First-principles data

Task: estimate the r²SCAN+rVV10 result for Hg3Rb2Te4 (Pbcn).
Answer: E_f -0.6 eV per atom

Task: estimate the r²SCAN result for NbRhBa2O6 (Fm-3m).
Answer: E_f -2.7 eV per atom

Task: estimate the r²SCAN result for Cu2InBSe4 (I-4).
Answer: E_f -0.3 eV per atom

Task: estimate the r²SCAN result for RhLaP (I4_1md).
Answer: E_f -1.4 eV per atom

Q: What does r²SCAN give for SrAlSiN3 (P21)?
A: The E_f is -1.5 eV per atom.

Task: estimate the r²SCAN+rVV10 result for ScCl4 (C2/m).
Answer: E_f -2.0 eV per atom

Q: What does r²SCAN give for LuInO3 (P63cm)?
A: The E_f is -2.8 eV per atom.

Q: What does r²SCAN+U give for FeSnRuO6 (P42nm)?
A: The E_f is -1.5 eV per atom.

Task: estimate the r²SCAN result for La2CuSe4O12 (P2_1/c).
Answer: E_f -1.7 eV per atom

Task: estimate the r²SCAN result for Y3CuSiSe7 (P63).
Answer: E_f -1.5 eV per atom

Q: What does r²SCAN give for MoCuO4 (P-1)?
A: The E_f is -1.6 eV per atom.
In experiments on it, the formation enthalpy is -225 kcal/mol, or -1.63 eV/atom (298 K).

Task: estimate the r²SCAN result for Ca10P6O24Se (P-3).
Answer: E_f -3.1 eV per atom

Q: What does r²SCAN+rVV10 give for Ta2MoSeS5 (Cm)?
A: The E_f is -1.1 eV per atom.

Task: estimate the r²SCAN result for SrHfP2O8 (C2/m).
Answer: E_f -3.1 eV per atom

Q: What does r²SCAN+U give for V2La5O12 (C2)?
A: The E_f is -3.4 eV per atom.

Q: What does r²SCAN give for Al4La2O9 (Pbam)?
A: The E_f is -3.4 eV per atom.

Task: estimate the r²SCAN result for InAlB2O6 (R-3).
Answer: E_f -2.6 eV per atom

Task: estimate the r²SCAN result for CoLiAs (P4/nmm).
Answer: E_f -0.5 eV per atom

Task: estimate the r²SCAN result for Mn3As (Cmcm).
Answer: E_f -0.3 eV per atom

Task: estimate the r²SCAN+rVV10 result for Sn2Te5 (C2/m).
Answer: E_f -0.1 eV per atom

Task: estimate the r²SCAN result for Cu2AgPSe4 (I-42m).
Answer: E_f -0.2 eV per atom

Q: What does r²SCAN give for SnSrLi2S4 (I-42m)?
A: The E_f is -1.4 eV per atom.

Q: What does r²SCAN give for Rh2UB2C (I4/mmm)?
A: The E_f is -0.6 eV per atom.

Q: What does r²SCAN+rVV10 give for Au2SrSiS4 (I222)?
A: The E_f is -0.9 eV per atom.

Q: What does r²SCAN give for Ni2YbP2 (I4/mmm)?
A: The E_f is -1.0 eV per atom.

Task: estimate the r²SCAN+U result for TiMnO3 (Pnma).
Answer: E_f -2.8 eV per atom
In the lab, TiMnO3 (R-3) shows a formation enthalpy of -2.8077 eV/atom (298 K).

Q: What does r²SCAN give for RuLi4H6 (R-3c)?
A: The E_f is -0.5 eV per atom.

Task: estimate the r²SCAN+rVV10 result for ScSiTe3 (P-31m).
Answer: E_f -0.8 eV per atom

Task: estimate the r²SCAN result for Sr3MoO6 (C2/m).
Answer: E_f -2.8 eV per atom

Q: What does r²SCAN give for Pd2KO3 (R-3m)?
A: The E_f is -0.9 eV per atom.

Q: What does r²SCAN give for SnCs2Ge3O9 (P6_3/m)?
A: The E_f is -1.9 eV per atom.

Task: estimate the r²SCAN result for YLa5N6 (C2/m).
Answer: E_f -1.6 eV per atom